Calculated properties

Si, $\mathrm{Ge_{Si}}$–$\mathrm{N_{Si}}$, N↑ − N↓ equivalent to 0 μB at q = +1 and 1 μB at q = 0
functional: DD-r²SCAN
(+/0) CTL above the VBM: 0.21 eV
(+/0) CTL below the CBM: 0.94 eV

the aqueous cleavage of the Si-N bond of Si(NH2)2(OH)-N(SiH3)2 (a cluster model of silicon nitride) by H2F3⁻, 3 further explicit waters, etchant at 1 mol/L, associative path
functional: LC-ωPBE-D3(BJ)/SMD//B3LYP-D4
remark: this method missed its lab check; in ωB97M-V/SMD it lies below a neighboring minimum, so is no barrier from that side
ΔG‡ of TS4 (H transfer) measured from the separated reactants at 25 °C: -10.6 kJ/mol
ΔG‡ of TS5 measured from the separated reactants (H-transfer step, 25 °C): -9.1 kJ/mol

N diffusion in bulk hcp Ti
functional: DFT-PBEsol
remark: the same calculation in r2SCAN missed its lab check
activation energy for interstitial N migration: 2.39 eV

gaseous Ru(CO)2(CNMe), name: dicarbonyl(methyl isocyanide)ruthenium
functional: binary-encounter-Bethe (BEB) theory on G0W0 levels//ωB97X-D3(BJ)
remark: not checked against measurements
ionization rate constant K$_{iz}$ for Maxwellian electrons at T$_e$ = 2 eV: 2e-15 m³/s
ionization rate constant K$_{iz}$ for Maxwellian electrons at T$_e$ = 3 eV: 9.3e-15 m³/s
ionization rate constant K$_{iz}$ for Maxwellian electrons at T$_e$ = 5 eV: 4.1e-14 m³/s
ionization rate constant K$_{iz}$ for Maxwellian electrons at T$_e$ = 10 eV: 1.7e-13 m³/s

surface reaction H$_2$(ads) + F(ads) → HF(ads) + H(ads) on Mo(321) bearing 10.8 preadsorbed F per nm², 1.11 nm² surface supercell
functional: optB88-vdW//rev-vdW-DF2
remark: not checked against measurements
ΔE of reaction with adsorbates at infinite separation: 0.38 eV

α-Al$_2$O$_3$, $\mathrm{Cl_{O}}$–$\mathrm{Ge_{Al}}$, charge -1, spin 1/2, about C1 symmetry, nucleus: O with 4 Al at 1.87 to 1.99 Å, 2.78 Å from the atom with the most spin, mean of 2 alike
functional: DFT-HSE06
¹⁷O HFC principal value A$_{ii}$ (lowest in magnitude): -52.4 MHz
¹⁷O principal hyperfine coupling constant (middle by magnitude): -52.4 MHz
largest-magnitude principal value of the ¹⁷O hyperfine tensor: -70.6 MHz
core spin-polarisation contribution to A$_{iso}$(¹⁷O): 3.90 MHz

adsorbed manganese cluster of 4 atoms on clean GaAs(110), lowest-energy flat-lying configuration
functional: r²SCAN+rVV10
remark: an atom lies within the surface; the flat form isn't level
minimum Mn–Mn distance within the cluster: 2.69 angstrom
shortest distance to a surface Ga atom: 2.46 angstrom
cluster charge by Bader (QTAIM) partitioning: 2.99 e
total Hirshfeld spin moment of the cluster: 0.4 μB
energy to detach the cluster from the support with its shape held frozen (positive if bound): 7.88 eV

regular Si–O bond, near-interface, SiO$_2$ on Al$_{0.25}$Ga$_{0.75}$N polar faces, 1.6 Å into the amorphous SiO2 from interface 1, the metal face, (0001), of Al0.25Ga0.75N against SiO2, total charge 0, reaction: Si-O + HF → Si-F + H-O
functional: DFT-HSE06
remark: one path at one site in one model; may include a change elsewhere in the stack; not checked against measurements
initial-state energy relative to the isolated neutral site and gas-phase HF: -0.47 eV
E$_{TS}$ − E(site⁰) − E(HF, gas): 1.12 eV
relative energy of the final state (zero: separated neutral site and HF gas molecule): -1.69 eV

the reaction ZrCl4(g) + 13/6 [AlCl3]2(g) + 13/2 H2(g) → ZrAl3(s) + 4/3 AlCl3(g) + 13 HCl(g)
functional: r²SCAN+rVV10//rev-vdW-DF2
remark: this method missed its lab check, putting depositions too far uphill
E$_{elec}$(products) − E$_{elec}$(reactants): 16.16 eV
reaction free energy at 200 °C with each gas at 1 bar: 12.83 eV
reaction free energy at 300 °C with each gas at 1 bar: 12.14 eV
reaction free energy at 400 °C with each gas at 1 bar: 11.48 eV

reaction Ir(MeCp)(chd)* → Ir(cyclo[C(CH2)CHCHCHCH])(chd)* + H* on Ir(211) precovered with 1.6 (MeCp) per nm², 1.82 nm² cell, chd: 1,3-cyclohexadiene
functional: harmonic transition-state theory on optB88-vdW//rev-vdW-DF2
remark: the same calculation in rev-vdW-DF2 missed its lab check on clean surfaces' barriers; an adsorbate's ring lies on the surface, and has nearly left its metal; may be too fast, as any rise to the separated fragments isn't counted
log10 of the rate constant of the forward reaction in s⁻¹ at 200 °C: 6.5
log10 of the rate constant of the forward reaction in s⁻¹ at 300 °C: 7.9
log10 of the rate constant of the forward reaction in s⁻¹ at 400 °C: 8.8

fluorinated ($\bar{1}$11)-oriented slab of monoclinic ZrO$_2$ with 18.0 × 10¹⁴ fluorine atoms per cm², ligand transfer F* + SiHCl(CH3)2 → H* + SiFCl(CH3)2, which hands H to a top Zr atom (originally bonded to 5 F and 3 O), surface unit cell of 1.33 nm²
functional: HSE06-D3(BJ)//r²SCAN+rVV10
remark: r2SCAN+rVV10 missed its lab check on barriers; the starting site has a lower form; the surface is metastable, as it has a lower form
activation energy from the adsorbed state: 1.11 eV
E$_{TS}$ − E$_{separated}$ reactants: 0.35 eV
barrier for the reverse step, starting from the adsorbed products: 0.35 eV

reaction Ru(CH2CHCHCH2)(PhEt)* → Ru(CH2CHCHCH)(PhEt)* + H* on Ru(10-15) precovered with 5.9 CO per nm², 1.69 nm² cell, PhEt: ethylbenzene
functional: rev-vdW-DF2
d$_{TS}$(C-H), breaking bond: 1.52 angstrom
magnitude of the TS imaginary frequency with the slab atoms held fixed: 802 cm-1
net Bader charge on the adsorbate in the activated complex: -0.31 e
ΔZPE‡ (forward): -0.12 eV

gas-phase dissociation Te(NHMe)(NEtMe)⁻ → Te(NEtMe)⁻ + NHMe
functional: ωB97M-V//ωB97X-D3(BJ)
remark: not checked against measurements
dissociation energy D_0: 0.63 eV

α-In$_2$Se$_3$-type monolayer of Al$_2$SeTe$_2$ (Se-Al-Te-Al-Te from the bottom), energy zero: polar form, fourfold metal down, structure: AbCaB, sixfold metals, middle anion centred, lattice of the polar form
functional: HSE06 on r²SCAN+rVV10 geometries
remark: not checked against measurements
energy relative to the polar phase: 284.39 meV per 5-atom cell

bare a-HfO$_2$, ligand transfer O* + BF3 → O-BF2* + F*, which hands F to a top Hf atom (originally bonded to 5 O), surface unit cell of 1.19 nm²
functional: r²SCAN+rVV10
remark: not checked against measurements; a ligand has nearly transferred in the adsorbed state; one patch of a glass that a learned potential made
energy of adsorption before the reaction step (negative if bound): -2.42 eV

amorphous InGaZnO4 with 6.9 OH per nm², reaction O-H* + O-TiCl3* → (O)2TiCl2* + HCl (later ligand exchange; following O-H* + TiCl4 → O-TiCl3* + HCl; the grafted Ti is bonded to one O and one OH of the surface), 1.16 nm² cell
functional: RPBE//r²SCAN+rVV10
remark: not checked against measurements; one patch of a glass that a learned potential made
E(separated products) − E(initial state): -0.09 eV
reaction energy with the products still adsorbed: -0.21 eV
desorption energy E$_{des}$ of the gaseous product: 0.11 eV

amorphous In-Ga-Zn oxide (In:Ga:Zn = 10:1:1), O atom (neighbours In at 2.09 Å (which has 5 O), In at 2.13 Å (5 O), In at 2.22 Å (6 O), In at 2.60 Å (6 O)), defect-free, quenched sample 6, 1 eV broadening, energy scale calibrated to ZnO's measured peak
functional: LAK with a full core hole on r²SCAN geometries
remark: such values missed their lab check; a learned potential made the glass
O K-edge absorption onset at a cross section of 0.25 Mb: 531.05 eV
centre of gravity of the oxygen K-edge X-ray absorption spectrum over 528–548 eV: 537.96 eV
photon energy of the 1st of 3 absorption maxima at the oxygen K edge: 532.2 eV
energy of the 2nd of 3 maxima in the oxygen K-edge X-ray absorption spectrum: 534.9 eV
energy of the 3rd of 3 peaks in the O K-edge XAS spectrum: 538.3 eV

A-La$_2$O$_3$, $\mathrm{Ti_{La}}$ defect, charge 0, spin 1/2, about Cs symmetry, nucleus: La with 7 O at 2.37 to 2.79 Å, 3.95 Å from the atom with the most spin, mean of 2 alike
functional: DD-PBE0 on HSE06 geometries
remark: hardly checked against measurements for such a metal; the isotropic part lacks core polarization
isotropic HFCC for lanthanum-139: -2.75 MHz
anisotropic ¹³⁹La hyperfine coupling constant b (A∥ = a + 2b): 0.23 MHz

gas-phase dissociation MoCl5(SMe)⁺ (rearranged) → MoCl5 + SMe⁺ (rearranged)
functional: ωB97M-V//ωB97X-D3(BJ)
remark: not checked against measurements
dissociation energy D_0: 0.83 eV

2-atom rhenium nucleus on the surface of monolayer MoTe$_2$, lowest-energy flat-lying configuration
functional: r²SCAN+rVV10
minimum Re–Re distance within the cluster: 2.12 angstrom
shortest distance to a surface Te atom: 2.65 angstrom
cluster charge by Bader (QTAIM) partitioning: 0.18 e
total Hirshfeld spin moment of the cluster: 0.1 μB
energy to detach the cluster from the support with its shape held frozen (positive if bound): 1.97 eV

MgO, $\mathrm{Sc_{Mg}}$–$\mathrm{V_{Mg}}$, minimum-energy configuration at every charge state
functional: HSEsol
remark: the supercell may bias an open shell's anisotropy; not checked against measurements
lower bound over defect orientations of the formation energy change per unit tensile biaxial strain in the (001) plane, defect charge 0: -93 meV/%
(dE_f/dε_∥)_max over orientations, (001) biaxial strain, tension positive, q = 0: -49 meV/%
dE_f/dε for uniaxial stress ∥ [110] (ε > 0 in tension, q = 0, min. over orientations): -43 meV/%
strain derivative of the defect formation energy for uniaxial stress along [110] (tensile strain positive), charge state 0, maximum over defect orientations: -23 meV/%

non-crystalline In–Ga–Zn oxide with [In]:[Ga]:[Zn] = 2:1:2, O atom (bonded to 1 In, 1 Ga and 1 Zn; to 1 In, 1 Ga and 2 Zn without the defect; 2.46 Å from the defect) at an O vacancy holding two H (charge 0; as two H on metals; the missing O was bonded to 2 In and 1 Zn; nearest metals Zn at 2.0 Å, In at 2.1 Å, Zn at 2.9 Å, In at 3.1 Å and Zn at 3.4 Å)
functional: HSE06 on r²SCAN geometries
remark: such values missed their lab check; a learned potential made the glass; includes a lasting rearrangement of the glass
NQCC C_Q for ¹⁷O: 5.90 MHz

RuTi [Pm$\bar{3}$m], $\mathrm{Hf_{Ti}}$ defect, chemical-potential range limited by precipitation of the pure elements or by vacancies forming spontaneously, without other compounds as competing phases
functional: DFT-r2SCAN
remark: not checked against measurements
defect formation energy of dissolved Hf, Ru-rich chemical potentials, bulk Hf reference: -1.44 eV
defect formation energy of dissolved Hf, Ti-rich chemical potentials, bulk Hf reference: 0.25 eV

HfZrO$_4$ [Pc], $\mathrm{Ga_{Hf}}$–$\mathrm{H_{i}}$, polar orthorhombic phase, Hf and Zr in alternate (001) planes, charge +1, spin 1/2, about C1 symmetry, nucleus: Hf with 7 O at 2.02 to 2.23 Å, 2.02 Å from the atom with the most spin
functional: r²SCAN on HSE06 geometries
remark: a lower, rearranged state exists
net unpaired spin inside the atomic Voronoi polyhedron: -0.016 electrons